Simulation summary

Crystal & Space group & Case & Functional & Remark & Result \\
\hline
ordered GaSb$_{0.5}$As$_{0.5}$ & No. 99 & - & DFT-LDA & doubtful & N(E) within ~0.2 eV of E$_F$ 0.248 states/eV per atom; mean magnitude of the group velocity on the Fermi surface 5.261 10⁵ m/s \\
ordered Ta$_{0.5}$Nb$_{0.5}$ & No. 221 & (110)-oriented surface, t$_{film}$ = 11.6 Å & WC & - & N(E) within ~0.2 eV of E$_F$ 1.338 states/eV per atom \\